Computed values

a-SiYBOxNy (Si:Y:B = 45:35:20, O:N = 80:20); r2SCAN (remark: a learned potential made the glass); static dielectric constant ε0 9.82
a-YSiAlOxNy (Y:Si:Al = 36:35:29, O:N = 80:20); a learned potential; density 3.770 g/cm³; number density (ρN) 78.00 atoms/nm³; average coordination number of the cations 5.004
a-Zn0.75Sn0.2Mg0.05O1.2; r²SCAN+rVV10 (remark: a learned potential made the glass); density 5.815 g/cm³; elastic modulus 102 GPa; average coordination number of the cations 4.57; average bond length 2.009 Å; formation energy per atom (E_form) -1.67 eV per atom
amorphous Ge50Sn12Te38; r²SCAN with HSE06's shift (remark: a learned potential made the glass); n(1550 nm) 5.045
a-SiAlYOxNy (Si:Al:Y = 72:20:8, O:N = 80:20); a learned potential; density 2.767 g/cm³; number density (ρN) 75.83 atoms/nm³; average coordination number of the cations 4.224
a-Zr0.57Ti0.34La0.09O1.955; r2SCAN (remark: a learned potential made the glass); static dielectric constant ε0 24.9
a-Ge0.15P0.1Te0.35Se0.4; r²SCAN with HSE06's shift (remark: a learned potential made the glass); n(1550 nm) 3.148
a-Sb0.4Te0.1Se0.45S0.05; r²SCAN with HSE06's shift (remark: a learned potential made the glass); n(1550 nm) 3.518